With HSEsol, we obtain for anti-ThCr2Si2-type La₂BiO₂ a density of states N(E) averaged over approximately E_F ± 0.4 eV of 0.146 states/eV per atom.
With r2SCAN+rVV10, we obtain for a Mg-on-Al substitution in fluorite-type platinum dialuminide (1 in every 16 substituted) a density of states N(E) averaged over approximately E_F ± 0.4 eV of 0.368 states/eV per atom.
With r2SCAN+rVV10, we obtain for a Fe-on-Ni substitution in Pt₇Ni₂ in P3̄1m (1 in every 6 substituted) a density of states N(E) averaged over approximately E_F ± 0.4 eV of 0.865 states/eV per atom, a spin polarization near the Fermi level of -28.31 %, a net spin magnetic moment per cell of 15.55 μB and a largest atomic spin magnetic moment of 3.563 μB.
Calculations on a Ge-on-Al substitution in NbCo₄Al in F4̄3m (1 in every 4 substituted) with PBEsol yield a density of states N(E) averaged over approximately E_F ± 0.4 eV of 1.272 states/eV per atom, a net spin magnetic moment per cell of 0.001 μB and a largest atomic spin magnetic moment of 0.000 μB.
Calculations on a neutral Al-site vacancy in VCr₂AlB₄ in Pmmm (periodic cell with 32 atoms) with optPBE-vdW yield a density of states N(E) averaged over approximately E_F ± 0.4 eV of 0.517 states/eV per atom.
Calculations on V2Fe3Pt3 in Pmmm with r2SCAN (remark: doubtful) yield a density of states N(E) averaged over approximately E_F ± 0.4 eV of 0.599 states/eV per atom, a spin polarization near the Fermi level of -75.61 % and a largest atomic spin magnetic moment of 3.048 μB.
With optB88-vdW, we obtain for an Y-on-Sc substitution (next to 3 Se and 3 Te) in Sc₃Te₂Se₂ in P1̄ (1 in every 12 substituted) a density of states N(E) averaged over approximately E_F ± 0.4 eV of 0.384 states/eV per atom.
Calculations on Au substituting for Ag in BaMg2AgZn in I4mm (1 in 9) with HISS yield a density of states N(E) averaged over approximately E_F ± 0.4 eV of 0.564 states/eV per atom.
Calculations on ordered ZrRhIn₀.₂₅Ga₀.₇₅ in Imm2 with r2SCAN yield a density of states N(E) averaged over approximately E_F ± 0.4 eV of 0.660 states/eV per atom and a ZrRhGa–ZrRhIn mixing energy (P6̄m2 endmembers as reference) of 6.521 meV atom⁻¹.
With HSE06, we obtain for a Bi-on-Si substitution in Co₂HfSi₂ in I4/mmm (25% Bi doping) a density of states N(E) averaged over approximately E_F ± 0.4 eV of 0.287 states/eV per atom, a spin polarization near the Fermi level of -16.19 %, a net spin magnetic moment per cell of 4.538 μB and a largest atomic spin magnetic moment of 1.297 μB.
With r2SCAN+SOC, we obtain for the neutral He interstitial in ZrIn₆ in Fm3̄m (periodic cell with 28 atoms) a density of states N(E) averaged over approximately E_F ± 0.4 eV of 0.499 states/eV per atom.
Calculations on Ti₂W₅ in R3̄m with MS-B86bl yield a density of states N(E) averaged over approximately E_F ± 0.4 eV of 0.827 states/eV per atom.
With r2SCAN+SOC, we obtain for a neutral Pt-site vacancy (site 3 of 5) in NbMoPt₁₄ in P4/mmm (periodic cell with 32 atoms) a density of states N(E) averaged over approximately E_F ± 0.4 eV of 0.943 states/eV per atom.
With PBEsol, we obtain for a neutral Ag vacancy (site 1 of 2) in MnAu12Ag3 in P4/mmm (32-atom cell) a density of states N(E) averaged over approximately E_F ± 0.4 eV of 0.355 states/eV per atom, a spin polarization near the Fermi level of -11.78 %, a net spin magnetic moment per cell of 9.093 μB and a largest atomic spin magnetic moment of 4.197 μB.
With PBEsol, we obtain for a Mn-on-Ni substitution in Y₂PtNiC in P4/mmm (1 in every 6 substituted) a density of states N(E) averaged over approximately E_F ± 0.4 eV of 0.525 states/eV per atom, a spin polarization near the Fermi level of -4.98 %, a net spin magnetic moment per cell of 0.978 μB and a largest atomic spin magnetic moment of 1.020 μB.
Calculations on neutral antisite Mg on the Ag sublattice (next to 6 Ag and 6 Ga) in MgAg₅Ga₆ in C2/m (periodic cell with 36 atoms) with HSE06 yield a density of states N(E) averaged over approximately E_F ± 0.4 eV of 0.292 states/eV per atom.
With LDA, we obtain for a neutral Ta-site vacancy in TaPd₆Al in P4/mmm (periodic cell with 32 atoms) a density of states N(E) averaged over approximately E_F ± 0.4 eV of 0.600 states/eV per atom.
With PBEsol, we obtain for Y substituting for Ba (14-fold site) in Ba5Ga5Sn in P-6m2 (1 in 15) a density of states N(E) averaged over approximately E_F ± 0.4 eV of 0.443 states/eV per atom.
Calculations on a neutral In-site vacancy in PdAu₂In in I4̄m2 (periodic cell with 32 atoms) with PBEsol yield a density of states N(E) averaged over approximately E_F ± 0.4 eV of 0.334 states/eV per atom.
Calculations on an In-on-Mg substitution in MgZrRh in P4/nmm (1 in every 18 substituted) with r2SCAN+SOC yield a density of states N(E) averaged over approximately E_F ± 0.4 eV of 0.567 states/eV per atom.
With MS-B86bl, we obtain for a neutral Sn-site vacancy in NbPt₆Sn in P4/mmm (periodic cell with 32 atoms) a density of states N(E) averaged over approximately E_F ± 0.4 eV of 0.474 states/eV per atom.
With LDA, we obtain for FeCo₄ in P6̄m2 (remark: doubtful) a density of states N(E) averaged over approximately E_F ± 0.4 eV of 1.498 states/eV per atom, a spin polarization near the Fermi level of -6.58 % and a largest atomic spin magnetic moment of 1.503 μB.
With PBEsol, we obtain for a Cd-on-Al substitution in WAl₁₂ in Im3̄ (1 in every 24 substituted) a density of states N(E) averaged over approximately E_F ± 0.4 eV of 0.384 states/eV per atom.
With PBEsol, we obtain for a Cu-on-Pd substitution in MnP-type palladium monosilicide in Pnma (1 in every 16 substituted) a density of states N(E) averaged over approximately E_F ± 0.4 eV of 0.285 states/eV per atom.
With r2SCAN, we obtain for LaRhPF in P4/nmm a density of states N(E) averaged over approximately E_F ± 0.4 eV of 0.463 states/eV per atom.
With LDA, we obtain for a Pt-on-Pd substitution in B20 PdAl (1 in every 16 substituted) a density of states N(E) averaged over approximately E_F ± 0.4 eV of 0.272 states/eV per atom.
Calculations on a Ni-on-Ir substitution (next to 6 Ir, 4 Mg and 4 Zr) in MgZr₂Ir₃ in P4/mmm (1 in every 12 substituted) with r2SCAN+rVV10 yield a density of states N(E) averaged over approximately E_F ± 0.4 eV of 0.509 states/eV per atom.
With r2SCAN, we obtain for a neutral Ti vacancy in Ba3Ti2InO9 in P-3m1 (30-atom cell) a density of states N(E) averaged over approximately E_F ± 0.4 eV of 0.327 states/eV per atom, a spin polarization near the Fermi level of -47.27 %, a net spin magnetic moment per cell of 5.998 μB and a largest atomic spin magnetic moment of 0.947 μB.
With r2SCAN+D3(BJ)-ATM, we obtain for neutral antisite Sc on the Zn sublattice in ScPtZn in Cmcm (periodic cell with 36 atoms) a density of states N(E) averaged over approximately E_F ± 0.4 eV of 0.469 states/eV per atom.
Calculations on a Pb-on-Sn substitution in Pd₉Sn₂Bi in P4/mmm (1 in every 4 substituted) with AM05 yield a density of states N(E) averaged over approximately E_F ± 0.4 eV of 0.361 states/eV per atom.
Calculations on neutral antisite Zn on the Zr sublattice (next to 1 Hf, 12 Zn and 3 Zr) in HfZr₂NbZn₈ in Cm (periodic cell with 36 atoms) with r2SCAN+SOC yield a density of states N(E) averaged over approximately E_F ± 0.4 eV of 0.738 states/eV per atom.
Calculations on Ni2AgSb4 in C2/m with LDA yield a density of states N(E) averaged over approximately E_F ± 0.4 eV of 0.398 states/eV per atom.